Computed values

Calculations on the band of the symmetric C-H stretch of CH3 bonded to O (2 modes per cell) at the reacting site after the step O-Hf(OMe)3* + H2S → O-Hf(OMe)2(SH)* + MeOH (earlier: Hf(OMe)4 monomer binds at O-H and loses OMe as MeOH) on SiO2(101) (α-cristobalite, 4.9 single silanols/nm²) (cell covering 1.6 square nanometres) with r²SCAN+rVV10 (remark: such values missed their lab check in r2SCAN+rVV10; the product may have lower forms) yield a mean harmonic wavenumber weighted by IR intensity of 2988 1/cm, a fundamental frequency in the Morse oscillator model of 2856 1/cm and an ω_harm (D in place of H) of 2138 1/cm.
Calculations on the band of the rock of NH2 bonded to Ge (one mode per cell) at the reacting site after the step NH3(g) → NH2* + H* (at neighbouring atoms of two dimers in one row (bare Ge and bare Ge)) on Si(001)-2×1 surface without adsorbates (cell covering 2.4 square nanometres) with PBEsol (remark: the product may have lower forms) yield a vibrational frequency in the harmonic approximation of 857 1/cm.
With HSE06 at r²SCAN's lattice, we obtain for interstitial Ga paired with a B-on-Ga substitution (Ga_i–B_Ga) in α-GaN (charge +1, Cs symmetry, local vibrational mode: the highest of 2, mainly a stretch of N-B) a vibrational frequency in the harmonic approximation of 1835 1/cm.
With PBEsol, we obtain for the band of the antisymmetric C-H stretch of CH3 bonded to C (6 modes per cell) at the reacting site after the step SiH3(NiPr2) → SiH3* + NiPr2* on pristine Ru(0001) (cell covering 1.0 square nanometres) (remark: such values missed their lab check in r2SCAN+rVV10; the product may have lower forms) a mean harmonic wavenumber weighted by IR intensity of 3040 1/cm.
Calculations on the band of the symmetric Al-N stretch of N bonded to two Al and two C (mixed with the motion of the slab's own bonds; one mode per cell) at the reacting site after the step SiMe3* → SiMe2* + Me* (earlier: SiMe3(NMe2) dissociates at its bond to NMe2) on pristine Al(111) (cell covering 1.1 square nanometres) with PBEsol (remark: such values missed their lab check in r2SCAN+rVV10; the product may have lower forms) yield a vibrational frequency in the harmonic approximation of 333 1/cm.
Calculations on the band of the bend of CH bonded to two C and Ru (mixed with the C-C stretch of CH bonded to two C and Ru; the 3rd highest in wavenumber of 5 such; 5 modes per cell) at the reacting site after the step Ru(EtCp)2 → C14H17Ru* + H* (Ru(EtCp)2 dissociates at a C-H bond of an ethyl's CH3) on pristine Ir(111) (cell covering 1.0 square nanometres) with PBEsol (remark: such values missed their lab check in r2SCAN+rVV10; the product may have lower forms) yield a mean harmonic wavenumber weighted by IR intensity of 1027 1/cm.
Calculations on the band of the bend of OH bonded to two Hf (mixed with the antisymmetric Hf-O stretch of OH bonded to two Hf; the 5th highest in wavenumber of 5 such; one mode per cell) at the reacting site before the step O-H* + HfCl4 → O-HfCl3* + HCl on hydroxylated (001)-oriented monoclinic HfO2 surface with 7.6 × 10¹⁴ bridging OH/cm² (cell covering 1.1 square nanometres) with rev-vdW-DF2 (remark: such values missed their lab check in r2SCAN+rVV10; less sure, as it couples to atoms that were held) yield a vibrational frequency in the harmonic approximation of 420 1/cm.
With r²SCAN+rVV10, we obtain for a gain peak (mostly the scissor of BH2 bonded to two Ge) in the infrared difference spectrum (after less before, reacting groups only, field normal to the surface, 20 cm-1 line width) of the step BH3(g) → BH2* + H* (at the two atoms of one dimer (bare Ge and bare Ge)) on Ge(001)-2×1 surface without adsorbates (cell covering 2.6 square nanometres) (remark: other bonds also changed, which the equation doesn't show; the product may have lower forms) a vibrational frequency in the harmonic approximation of 1070 1/cm.
With HSE06, we obtain for N on Se's site next to Ta on W's site in 2H-WSe2 (P63/mmc) (2H polytype, at the measured lattice, charge 0, Cs symmetry, local vibrational mode: the highest of 4) a vibrational frequency in the harmonic approximation of 624 1/cm.
Calculations on the band of the antisymmetric deformation of CH3 bonded to C (2 modes per cell) at the reacting site after the step O-H* + ZnEt2 → O-ZnEt* + C2H6 on a-InGaZnO4 surface at a coverage of 6.9 OH/nm² (cell covering 1.2 square nanometres) with r²SCAN+rVV10 (remark: such values missed their lab check in r2SCAN+rVV10; one small patch, and a learned potential made the glass; noisy force constants; the product may have lower forms) yield a mean harmonic wavenumber weighted by IR intensity of 1486 1/cm and an ω_harm (D in place of H) of 1071 1/cm.
Calculations on the band of the bend of OH bonded to Al and Hf (one mode per cell) at the reacting site after the step O-H* + HfCl4 → O-HfCl3* + HCl on amorphous Al2O3 with 7.2 OH per nm² (1.1 nm² cell) with PBEsol (remark: such values missed their lab check in r2SCAN+rVV10; one small patch, and a learned potential made the glass; other bonds also changed, which the equation doesn't show; the product may have lower forms) yield a vibrational frequency in the harmonic approximation of 826 1/cm.
With HSE06 at r²SCAN's lattice, we obtain for the H interstitial paired with a S-on-P substitution (H_i–S_P) in zinc blende GaP (F-43m, no. 216) (charge 0, C3v symmetry, local vibrational mode: the 2nd highest of 3 found about its light atoms, a bend or wag of H across its bond to Ga, 2-fold degenerate) a harmonic wavenumber for a supercell of 64 lattice sites with single-k-point sampling of 820 1/cm.